First-principles data

According to one-shot HSE06 on r²SCAN+rVV10 orbitals and geometries, a freestanding corundum-type Ga₂O₃ (α phase, R3̄c) nanosheet with (101̄0) faces and a thickness of 6 cation layers (indices based on a 5.0 × 5.0 × 13.4 Å unit cell, bare surfaces) (remark: not checked against measurements; it may have no barrier to the lower form; only metastable) has a surface energy γ (mean of both faces) of 1.54 J/m2 and an energy relative to the bulk β (C2/m) phase of 610.4 meV per cation. According to one-shot HSE06 on r²SCAN+rVV10 orbitals and geometries, a free-standing (001) film of 6 cation layers cut from antipolar orthorhombic (Pbca) Hf0.5Zr0.5O2 (indexed on a 10.0 × 5.2 × 5.1 Å cell, Hf and Zr in alternate planes, at -1.5% biaxial strain, bare) (remark: not checked against measurements; it may have no barrier to the lower form; only metastable) has a surface energy γ (mean of both faces, relative to the equally strained crystal) of 1.70 J/m2 and a relative energy (unstrained monoclinic P21/c bulk taken as zero) of 528.2 meV per cation. According to LDA on rescaled PBEsol geometries, the (322) surface of W in Im-3m (unreconstructed, vicinal to (211)) (remark: not checked against measurements) has a surface energy γ of 4.00 J/m2. When W (Im-3m) is measured, the mean surface energy is 2.9 J/m² (crystal-vapor). According to RPBE on rescaled PBEsol geometries, the (1 0 0) surface of Pt in Fm3̄m, no. 225 (unreconstructed surface) (remark: not checked against measurements) has a surface energy γ of 1.61 J/m2. In the lab, Pt (Fm-3m) shows a mean surface energy of 2.28 J/m² (polycrystal). According to r²SCAN on r²SCAN+rVV10 geometries, a free-standing (100) film of 6 cation layers cut from non-polar orthorhombic (Pbcn) HfO2 (indexed on a 4.9 × 5.7 × 5.2 Å cell, at -1.5% biaxial strain, bare) (remark: not checked against measurements; it may have no barrier to the lower form; only metastable) has a surface energy γ (mean of both faces, relative to the equally strained crystal) of 2.25 J/m2, a relative energy (unstrained monoclinic P21/c bulk taken as zero) of 781.2 meV per cation and a vacuum-level difference ΔE_vac between the two sides (absolute value) of 0.00 eV. At the one-shot HSE06 on r²SCAN+rVV10 orbitals and geometries level, a (100) slab in vacuum with 6 cation layers cleaved from bulk α-PbO₂-type TiO₂ (space group Pbcn) (indexed with a = 4.5 Å, b = 5.5 Å, c = 4.9 Å, coverage of 1 H₂O per 27 Å² on each surface) (remark: the same calculation in r2SCAN+rVV10 missed its lab check) shows a surface energy γ (mean of both faces, relative to the crystal and free H2O at 0 K) of 0.52 J/m2 and a ΔE per adsorbed H₂O with respect to the clean film (negative when adsorption is favored) of -1.287 eV. At the PBEsol level, the (1 0 0) surface of Ni in Fm3̄m, no. 225 (unreconstructed surface) (remark: not checked against measurements) shows a surface energy γ of 2.63 J/m2. As measured, Ni (Fm-3m) has a mean surface energy of 2.28 J/m² (solid-vapor surface). At the LDA on r²SCAN+rVV10 geometries level, a substrate-free (0001) slab of 8 cation planes cut from hexagonal La₂O₃ (space group P-3m1) (indices based on a 3.9 × 3.9 × 6.1 Å unit cell, bare surfaces) (remark: not checked against measurements) shows a surface energy γ (mean of both faces) of 0.97 J/m2, an energy relative to bulk hexagonal (P-3m1) phase of 201.7 meV per cation and a vacuum-level difference ΔE_vac between the two sides (absolute value) of 0.00 eV. According to PBEsol on r²SCAN+rVV10 geometries, a free-standing (110) film of 6 cation layers cut from tetragonal (P42/nmc) ZrO2 (indexed on a 3.6 × 3.6 × 5.2 Å cell, with 2 HF taken up on each face per 26 Å² cell) (remark: not checked against measurements; it may have no barrier to the lower form; only metastable) has a surface energy γ (mean of both faces, relative to the crystal and free HF at 0 K) of -0.95 J/m2 and a formation energy relative to monoclinic P21/c bulk and gas-phase HF at 0 K of -182.5 meV per cation. At the LDA on rescaled PBEsol geometries level, the (2 4 3) surface of TiN in Fm3̄m, no. 225 (unreconstructed, vicinal to Ti-terminated (111), lowest-energy step-edge termination (PBEsol, midway chemical potentials), least-coordinated atom Ti with 3 neighbours, 1 excess N atom per period relative to bulk and terraces) (remark: not checked against measurements) shows a surface energy γ (chemical potentials midway between the pure elements' limits) of 3.76 J/m2. At the r²SCAN+rVV10 level, free-standing GeO₂ in the rutile structure (P42/mnm, (110) slab, thickness = 6 cation layers) (clean surface, 2×1 supercell) (remark: not checked against measurements) shows a surface energy γ (mean of both faces) of 1.45 J/m2, an energy relative to bulk rutile (P42/mnm) of 270.5 meV per cation and a vacuum-level difference ΔE_vac between the two sides (absolute value) of 0.00 eV. According to PBEsol on r²SCAN+rVV10 geometries, a free-standing (110) film of 10 cation layers cut from rock salt (Fm-3m) AlN (2×2 cell, with 5 H2O taken up on each face per 46 Å² cell) (remark: the same calculation in r2SCAN+rVV10 missed its lab check) has a surface energy γ (mean of both faces, relative to the crystal and free H2O at 0 K) of -2.45 J/m2 and a ΔE per adsorbed H₂O with respect to the clean film (negative when adsorption is favored) of -3.369 eV. At the one-shot HSE06 on r²SCAN+rVV10 orbitals and geometries level, a free-standing (100) film of 6 cation layers cut from θ (C2/m) Al2O3 (indexed on a 11.8 × 2.9 × 5.6 Å cell, 2×1 cell, with 1 × (O replaced by 2 Cl) on each face per 33 Å² cell) (remark: not checked against measurements) shows a surface energy γ (mean of both faces, relative to the crystal and free HCl and H2O at 0 K) of 0.96 J/m2, a ΔE vs. bulk α (corundum, R3̄c) and free HCl, H₂O, 0 K of 207.6 meV per cation, a ΔE of the parent bulk vs. α (corundum, R3̄c) of 45.1 meV per cation, a ΔE per O → 2 Cl exchange vs. the bare slab (HCl in, H₂O out, negative if favorable) of 0.575 eV and a ΔIP vs. bare film (bulk VBM reference, mean of both surfaces) of 2.55 eV.